Computed values

crystalline InGaZnO4 (R3m) containing 4.9×10²⁰ cm⁻³ of substitutional W on 4% of the Ga positions, fixed cell of the undoped crystal (r2SCAN), separate Ga and Zn layers, periodic neutral dopants, 3m site; r2SCAN (remark: not checked against measurements; another form is close in energy, and other methods may prefer it); mean nearest-neighbor distance of W 1.984 Å; shortest nearest-neighbor distance of W 1.928 Å; longest nearest-neighbor distance of W 2.080 Å; displacement of W from the lattice site 0.00 Å; magnetic moment per dopant 2.01 μB; mean nearest-neighbor distance of the replaced atom in the undoped host 1.932 Å